Calculated properties

* tetragonal Ba2 Cu1 Ir1 O6 (I4/mmm): r2SCAN+U computed Eg 0.71 eV
* ScInSnCl6 (P312): r2SCAN+rVV10 computed Eg 2.74 eV
* TlV2SbO8 (Pnma): hybrid DFT (HSE06) computed Eg 4.15 eV
* cubic Hf1 Mg2 Pt1 (F-43m): DFT (r2SCAN) computed Eg 0.11 eV
* cubic Al1 Co1 Ti1 Zn1 (F-43m): hybrid DFT (HSE06) computed Eg 0.00 eV
* rhombohedral scandia (R-3c): DFT (r2SCAN) computed Eg 4.75 eV; vs measured: Sc2O3 (cubic, Ia-3): band gap 6.0 eV
* La2LuSbO7 (Imma): hybrid DFT (HSE06) computed Eg 4.34 eV
* rhombohedral Er1 Nd3 O8 Rb4 (R-3m): hybrid DFT (HSE06) (remark: 4f levels left out) computed Eg 4.81 eV